Computed values

Compound & Symmetry & System & Functional & Remark & Result & measured \\
\hline
AlGaBP$_{3}$ & #156 & neutral P vacancy defect (VP) (site 1 of 6), 48-atom supercell & DFT (r2SCAN) & - & largest shift of a host atom 0.223 Å & - \\
IrMgO$_{4}$ & #14 & neutral Mg on the Ir site (MgIr), 24-atom simulation cell, with respect to the elemental phases & DFT (PBEsol) & - & formation energy 0.20 eV & - \\
SrNa$_{2}$O$_{2}$ & #164 & (11-20) face, 5.6 Å thick & r²SCAN+D3(BJ)-ATM & - & surface energy 1.13 J/m² & - \\
Zr$_{3}$Se & #82 & (110) face, 7.8 Å thick & DFT (r2SCAN) & - & density of states within about 0.2 eV of the Fermi level 0.944 states/eV per atom & - \\
MgSiO$_{3}$ post-perovskite & - & Se substitutional on Si (SeSi), 8.33% Se doping & DFT (r2SCAN) & - & calculated widest gap near the Fermi level 3.359 eV; calculated gap between filled and empty levels 3.359 eV & undoped MgSiO3 (enstatite, Pbca): band gap 8.8 eV (300 K, normal-incidence specular reflectance) \\
Y5Si3 & P63/mcm & La substituting for Y (8-fold site), 1 in 20 & r²SCAN+SOC & - & substitution energy 0.51 eV & - \\
Ti$_{2}$HfSe & #63 & (010) face, 14.6 Å thick & hybrid DFT (HSE06) & - & calculated band gap 0.00 eV & - \\
Cu$_{2}$Au$_{2}$NiCo$_{3}$N$_{2}$ & #69 & - & TASK & - & calculated band gap 0.00 eV & - \\
Cu$_{3}$CaO$_{4}$ & #65 & - & DFT (r2SCAN) & - & formation energy -1.33 eV per atom & - \\
Sn$_{4}$Co & #142 & (110) face, 6.5 Å thick & HSE12 & - & work function 4.40 eV & - \\
BaLa2ZnS5 & I4/mcm & Hf substituting for La, 1 in 8 & DFT (PBEsol) & doubtful & net spin moment of the cell 0.111 μB; largest spin moment on one atom 0.027 μB & - \\
B2 TiBe & - & neutral Be vacancy defect (VBe), 64-atom supercell & BEEF-vdW & - & calculated gap between filled and empty levels 0.000 eV & - \\
Ru$_{3}$TiP$_{2}$ & #26 & (010) face, 13.6 Å thick & vdW-DF3-opt2 & - & work function 4.27 eV & - \\
Ga$_{3}$Sc$_{5}$ & #12 & - & MS0 & - & density of states within about 0.4 eV of the Fermi level 0.794 states/eV per atom & - \\
B2 PdMn & - & - & DFT (PBEsol) & - & density of states within about 0.4 eV of the Fermi level 0.643 states/eV per atom; largest spin moment on one atom 3.845 μB & PdMn (CuAuI type, P4/mmm): ordered moment 4.4 μB (for Mn, 298 K, neutron diffraction) \\
AlAu$_{4}$ & #65 & (010) face, 19.5 Å thick & r²SCAN+SOC & - & density of states within about 0.2 eV of the Fermi level 0.298 states/eV per atom & - \\
Rh$_{6}$VZr & #123 & W substitutional on vanadium ($\mathrm{W_{V}}$), 1/4 substitution & r²SCAN+SOC & - & substitution energy 0.38 eV & - \\
RbKCs$_{2}$Se$_{6}$ & #8 & - & DFT (PBEsol) & - & volume 33.4 Å³ per atom & - \\
Pd$_{2}$Mo & #63 & - & DFT (PBEsol) & - & density of states within about 0.2 eV of the Fermi level 0.546 states/eV per atom & - \\
Ca$_{4}$SiGeO$_{8}$ & #65 & - & DFT (PBEsol) & - & formation energy -2.78 eV per atom & - \\
Ga$_{6}$Cu$_{6}$Y & #12 & Zn substitutional on Ga (ZnGa) (site 3 of 3), 1/12 substitution & DFT (r2SCAN) & - & lattice constant a 9.861 Å; lattice constant b 8.645 Å; lattice constant c 5.055 Å; mean distance from the doped site to its 6 nearest neighbours 2.549 Å; change in volume per atom -0.336 % & - \\
GaInSe$_{2}$Te$_{2}$ & #1 & - & DFT (PBEsol) & - & mean electron effective mass 0.15 electron masses & - \\
AlCu$_{3}$Ti$_{2}$ & #194 & neutral Ti vacancy defect (VTi), 36-atom supercell & DFT (PBEsol) & - & density of states within about 0.4 eV of the Fermi level 0.904 states/eV per atom; spin polarisation near the Fermi level 14.87 %; net spin moment of the cell 12.66 μB; largest spin moment on one atom 0.953 μB & - \\
NbSi$_{7}$C$_{8}$ & #115 & neutral Si vacancy defect (VSi) (site 3 of 3), 64-atom simulation cell, with respect to the elemental phases & r²SCAN-L & doubtful: it includes the strain energy of another functional's geometry & formation energy 4.14 eV & - \\